Calculated properties

[r2SCAN] Y2InCu3O6 (space group C2/m), at 8 GPa: frequency of the lowest Γ-point optical mode (negative values denote imaginary frequencies) = -55.23 cm⁻¹, average ε∞ = 4.848, directionally averaged long-wavelength refractive index = 2.202
[r2SCAN] Al5N2PAs2 (space group R3m): frequency of the lowest Γ-point optical mode (negative values denote imaginary frequencies) = 58.24 cm⁻¹
[vdW-DF-cx] tetragonal zircon BiVO4 (space group I41/amd), +0.75% biaxial strain in the (001) plane: frequency of the lowest Γ-point optical mode (negative values denote imaginary frequencies) = 62.16 cm⁻¹
[vdW-DF] 1T-stannic selenide (space group P-3m1): frequency of the lowest Γ-point optical mode (negative values denote imaginary frequencies) = 110.7 cm⁻¹
[LDA] BeAuVO4 (space group I-4): frequency of the lowest Γ-point optical mode (negative values denote imaginary frequencies) = -78.51 cm⁻¹
[PET-MAD-S 1.6+D3(BJ) (machine-learned potential)] BaSrS2O8 (space group R-3): frequency of the lowest Γ-point optical mode (negative values denote imaginary frequencies) = 76.67 cm⁻¹
[r²SCAN+D3(BJ)-ATM] rhombohedral cesium hexafluoroaurate(V) (space group R-3): frequency of the lowest Γ-point optical mode (negative values denote imaginary frequencies) = 68.91 cm⁻¹, average ε∞ = 2.476, directionally averaged long-wavelength refractive index = 1.573, birefringence Δn (ne − no) = 0.013
[HSE06] orthorhombic manganese monophosphide (space group Cmcm): frequency of the lowest Γ-point optical mode (negative values denote imaginary frequencies) = -220.5 cm⁻¹
[PBEsol] Ag2Cu3Al2 (space group C2/m), -3% uniaxial strain along [001] (remark: doubtful: it relaxed to a cell whose proportions differ from the given one's by over 8%): frequency of the lowest Γ-point optical mode (negative values denote imaginary frequencies) = 88.46 cm⁻¹
[CHGNet 0.3.0 (machine-learned potential)] YRhIn2 (space group Cmcm), +0.8% biaxial strain in the (100) plane: frequency of the lowest Γ-point optical mode (negative values denote imaginary frequencies) = 40.03 cm⁻¹
[PBEsol] tetragonal intermetallic RuPdNi2 (space group P4/mmm), cell parameters taken from MnPdNi2: frequency of the lowest Γ-point optical mode (negative values denote imaginary frequencies) = 152.8 cm⁻¹
[r²SCAN+rVV10] monoclinic PdGeS4 (space group P2/m), cell parameters taken from PdGeSe4: frequency of the lowest Γ-point optical mode (negative values denote imaginary frequencies) = 119.3 cm⁻¹
[HSE06] B19 MoRh, +2.4% [010] uniaxial strain: frequency of the lowest Γ-point optical mode (negative values denote imaginary frequencies) = -88.43 cm⁻¹
[GFN1-xTB (tight binding)] rhombohedral InAl2BAs4 (space group R3m): frequency of the lowest Γ-point optical mode (negative values denote imaginary frequencies) = -37.90 cm⁻¹
[HSE06] In2Si2O7 (space group C2/m), +2% uniaxial strain along [001]: frequency of the lowest Γ-point optical mode (negative values denote imaginary frequencies) = 110.5 cm⁻¹
[PET-OMat-S (machine-learned potential)] tetragonal Ga2CO (space group P-4m2): frequency of the lowest Γ-point optical mode (negative values denote imaginary frequencies) = 169.1 cm⁻¹, lattice thermal conductivity at 300 K, averaged over x, y and z = 23.29 W/m-K, phonon thermal conductivity κph in the plane normal to c at 300 K = 26.52 W/m-K, lattice thermal conductivity parallel to c (300 K) = 16.82 W/m-K, mean phonon thermal conductivity κph at 300 K, excluding phonon-isotope scattering = 23.85 W/m-K